DFT results

ordered Mg0.25Cd0.5Zn0.25Te (R3m, No. 160), P replacing Te (next to 1 Cd and 3 Zn), site fraction 1/16
functional: r2SCAN+rVV10
substitution energy E_sub: 1.70 eV

Ta4Pt (100) surface (I4/m, No. 87), slab thickness = 10.6 Å
functional: PBEsol
density of states N(E) averaged over approximately E_F ± 0.2 eV: 0.791 states/eV per atom

ZrTi4VN6 (P1), neutral V-on-Ti antisite (site 2 of 4), 36-atom cell, from the pure elements
functional: r2SCAN+SOC
remark: doubtful: it includes the strain energy of another functional's geometry
formation energy: 1.54 eV

Ir5Pt (100) surface (Cmmm, No. 65), slab thickness = 5.8 Å
functional: vdW-DF-cx
calculated E_gap: 0.00 eV

MgTiIrAl (110) surface (F-43m, No. 216), slab thickness = 8.8 Å
functional: WC
calculated E_gap: 0.00 eV

PbS (P21/m), Sn substituting for Pb (6-fold site), 1 in 16
functional: DSH
calculated largest gap near E_F: 1.654 eV
calculated energy gap between occupied and unoccupied states: 1.654 eV
lab value: undoped PbS (NaCl type, Fm-3m): band gap 0.42 eV (300 K, direct)

La2Pt6Ga (C2/m, No. 12)
functional: r²SCAN
mean nearest-neighbour (NN) distance of platinum for a coordination number of 10: 2.877 Å

HfZr2NbS8 (C2/m), sheet, 1 layer
functional: r²SCAN
work function Φ: 5.51 eV

AgAlS2 (P3m1, No. 156), Hg replacing Ag, site fraction 1/9
functional: HSE06
remark: doubtful: it includes the strain energy of another functional's geometry
substitution energy E_sub: 1.42 eV

CdHgTe2 (I-42d), (110) surface, 11.5 Å film
functional: BLYP
ionization potential (IP): 4.78 eV

Pb4Se3Te (I4/mmm), neutral Te interstitial, 32-atom cell, from the pure elements
functional: LDA
remark: doubtful: it includes the strain energy of another functional's geometry
formation energy: 1.28 eV

fluorite-type PtSn2 (Fm-3m, No. 225), Cr replacing Pt, site fraction 1/8
functional: PBEsol
substitution energy E_sub: 2.02 eV

V2Fe4Ni5Pt (I4mm, No. 107)
functional: r²SCAN
remark: doubtful: it includes the strain energy of another functional's geometry
formation enthalpy: -0.17 eV/atom

InGa4Al3N8 (Pm), neutral Ga vacancy (site 4 of 4), 64-atom cell, from the pure elements
functional: r²SCAN
formation energy: 7.55 eV

Sc2FeCo3 (R-3m, No. 166), Ti replacing Sc, site fraction 1/8
functional: MACE-MPA-0 (machine-learned potential)
substitution energy E_sub: 0.11 eV

Ru2CuAl3 (P4/nmm)
functional: PBEsol
bulk modulus B: 188 GPa

BaPtAl2 (Cmcm), neutral Ba vacancy, 32-atom cell, from the pure elements
functional: optB88-vdW
remark: doubtful: it includes the strain energy of another functional's geometry
formation energy: 2.47 eV

LaYLu2O6 (Pmn21)
functional: OFR2
remark: doubtful: it includes the strain energy of another functional's geometry
formation enthalpy: -3.62 eV/atom

Zr2InN, (11-20)-oriented film, thickness ≈ 10 Å, indices referred to the ordered cell, Al substituted for the outermost In
functional: r²SCAN
work function Φ: 3.20 eV

Zr2TiS6 (P-3m1, No. 164), neutral vacant Zr site, 36-atom cell, μ_i = μ_i(pure element)
functional: rVV10
formation energy: 8.59 eV

W2RuCuAl4 (Pmm2, No. 25), neutral Cu antisite on the W site (12-fold site), 32-atom cell, μ_i = μ_i(pure element)
functional: PBEsol
formation energy: -0.25 eV

Mg2CdHgSe4 (Cm), (010) surface, 10.7 Å film
functional: HSE06
γ_surf: 0.36 J m⁻²

CrVO4-type InVO4, Ir replacing In, site fraction 1/6
functional: AM05
remark: doubtful: it includes the strain energy of another functional's geometry
substitution energy E_sub: 2.97 eV

Ti6Ni7Al16 (Fm-3m), neutral Al vacancy (12-fold site), 29-atom cell
functional: BLYP
density of states N(E) averaged over approximately E_F ± 0.4 eV: 0.473 states/eV per atom